DFT results

Calculations on LiCsSe (P4/nmm) with r²SCAN + spin-orbit coupling yield a spin splitting ΔE_VB of 0.00 meV, a coefficient α of the SOC-induced valence-band spin splitting of 0.00 eV Å, a conduction-electron spin splitting of 0.00 meV and a spin-splitting coefficient α for conduction electrons of 0.00 eV Å.

With r²SCAN + spin-orbit coupling, we obtain for AlAsO4 (Cmcm) a spin splitting ΔE_VB of 0.00 meV, a coefficient α of the SOC-induced valence-band spin splitting of 0.00 eV Å, a conduction-electron spin splitting of 0.00 meV and a spin-splitting coefficient α for conduction electrons of 0.00 eV Å.